First-principles data

crystal & symmetry & theory & remark & formation energy [eV/atom] \\
\hline
Ni$_2$PdCuSn$_4$ & P$\bar{3}$m1, trigonal & r2SCAN meta-GGA & - & -0.22 \\
ZnCdTaN3 & #8 & rev-vdW-DF2 & doubtful: it includes the strain energy of another functional's geometry & -0.45 \\
RbNa2AgO2 & I4/mmm & MACE-MPA-0 (machine-learned potential) & - & -1.07 \\
CoFe & P$\bar{3}$m1, trigonal & r2SCAN meta-GGA & - & -0.18 \\